Computed values

Calculations on the O atom (of those within 4 Å) whose 1s level changes most at an O vacancy holding one H (charge -1; with two electrons trapped on metals) in amorphous InGaZnO4 of low density (5.24 g/cm³) with LAK ΔSCF on r2SCAN geometries (remark: not checked against measurements; a learned potential made the glass; without the cell's charged background, about 0.2 eV higher per unit of positive charge; some sites may ionize in a larger cell; some sites include a lasting rearrangement of the glass; most sites are probably less stable than at charge +1) yield a mean shift in O 1s core-electron binding energy (ΔCEBE) across 24 sites, measured from the oxygen average in the defect-free film of -0.27 eV, an O 1s BE shift vs. the defect-free film's O mean (lowest of 24 sites) of -1.03 eV, a maximum ΔEB(O 1s) over 24 sites, referenced to the mean for O in the defect-free film of 0.48 eV, an O 1s core-level shift (CLS) from the mean O 1s binding energy of the defect-free film, averaged over the 3 sites with 2 Ga and 1 Zn nearest neighbours of -0.27 eV, an O 1s core-level shift (CLS) from the mean O 1s binding energy of the defect-free film, averaged over the 3 sites with 2 In and 1 Ga nearest neighbours of -0.21 eV and an O 1s core-level shift (CLS) from the mean O 1s binding energy of the defect-free film, averaged over the 3 sites with 1 In and 2 Ga nearest neighbours of -0.26 eV.